Computed values

Task: estimate the GGA-PBEsol result for Mg4HfAg5 (space group P4/mmm).
Answer: compression modulus 80 GPa